Calculated properties

Compound, Space group, Theory, Result
In₂CO, "R3̄m, #166", SevenNet-l3i5 (machine-learned potential), elastic constant C44 32.31 GPa; ν (Hill average) 0.353; longitudinal wave speed cL in a polycrystal 4.437 km/s; vt (polycrystal) 2.115 km/s; Debye characteristic temperature from elastic data 293.8 K
BaTaAu₄Al₄, "P4mm, #99", PET-OMat-S (machine-learned potential), elastic constant C44 2.73 GPa; ν (Hill average) 0.444
ZnSnN₂ (zinc tin nitride), "R3m, #160", PET-MAD-S 1.6 (machine-learned potential), elastic constant C44 52.41 GPa
Fe2Co3Pt3, P-4m2, EAM (force field), elastic constant C44 88.69 GPa; ν (Hill average) 0.377; longitudinal wave speed cL in a polycrystal 4.330 km/s; vt (polycrystal) 1.924 km/s; Debye characteristic temperature from elastic data 279.6 K
TiMoRu₃Co₃, "P4̄m2, #115", MACE-MPA-0 (machine-learned potential), elastic constant C44 126.2 GPa; ν (Hill average) 0.305; longitudinal wave speed cL in a polycrystal 6.068 km/s; vt (polycrystal) 3.214 km/s; Debye characteristic temperature from elastic data 453.2 K
PbGe₇, "I4̄2m, #121", MACE-MPA-0 (machine-learned potential), elastic constant C44 37.41 GPa
NbSi₄C₅, "P3m1, #156", PET-MAD-S 1.6 (machine-learned potential), elastic constant C44 84.90 GPa
AgGaSn2O6, R3, SevenNet-0 (machine-learned potential), elastic constant C44 32.78 GPa; ν (Hill average) 0.349; longitudinal wave speed cL in a polycrystal 5.402 km/s; vt (polycrystal) 2.604 km/s; Debye characteristic temperature from elastic data 377.3 K
PbSnSSe, "R3m, #160", PET-OMAD-S (machine-learned potential), elastic constant C44 44.65 GPa; ν (Hill average) 0.298; longitudinal wave speed cL in a polycrystal 3.498 km/s; vt (polycrystal) 1.877 km/s; Debye characteristic temperature from elastic data 210.7 K
Zn6S3SeTe2, P3m1, PET-OMat-S (machine-learned potential), elastic constant C44 22.71 GPa
LiSrN, "P4₂/mmc, #131", PET-MAD-S 1.6 (machine-learned potential), elastic constant C44 26.45 GPa; ν (Hill average) 0.264; longitudinal wave speed cL in a polycrystal 5.386 km/s; vt (polycrystal) 3.049 km/s; Debye characteristic temperature from elastic data 385.0 K
TaZr₅C₄Si₂, "P3̄m1, #164", PET-OMat-S (machine-learned potential), elastic constant C44 117.9 GPa